Simulation summary

| Compound | Symmetry | System | Method | Result |
|---|---|---|---|---|
| AgHTe | P213 | - | r2SCAN | volume per atom 26.7 Å³/atom |
| GdPd2Sb | Fm-3m | - | r2SCAN | volume per atom 19.7 Å³/atom |
| CoCs2FeSe4 | C2 | - | r2SCAN+rVV10 | volume per atom 30.7 Å³/atom |
| Mn2O11Sr7 | I4/mmm | double counting: following, kelvin: 600 | PBEsol+DMFT at 600 K, paramagnetic | DMFT-calculated electronic gap of the paramagnet 1.1 eV; largest persistent on-site moment along one axis in the paramagnetic DMFT solution 2.9 μ_B; largest instantaneous local magnetic moment along one axis from DMFT 3.12 μ_B |
| MnGeTe2 | Pmn21 | - | r2SCAN+rVV10 | heat of formation -0.28 eV atom⁻¹ |
| AsIn3Se4Zn | P1 | - | r2SCAN | volume per atom 28.0 Å³/atom |
| Cs2GeI6Sn | Fm-3m | - | r2SCAN+rVV10 | theoretical density 4.63 g/cm^3; energy above the lowest-energy combination of other phases 16 meV per atom; crystal binding energy relative to isolated atoms 2.74 eV atom⁻¹ |
| Mg(BrO3)2 | P-3 | - | HSE06 | calculated Eg (direct) 5.80 eV |
| AsCrNTh | P4/nmm | - | r2SCAN | calculated band gap 0.00 eV |
| B3CoTa3 | Cmcm | - | r2SCAN | volume per atom 11.0 Å³/atom |
| B3LiO5 | P212121 | - | r2SCAN | net spin moment 0.00 μB/atom |
| CeBC3 | Amm2 | - | PBE | maximum local magnetic moment 0.37 μ_B; μ_0M_s 0.10 T; abs(P(EF)) 52 %; energy of the lowest non-ferromagnetic order relative to the ferromagnetic state 2 meV per magnetic atom |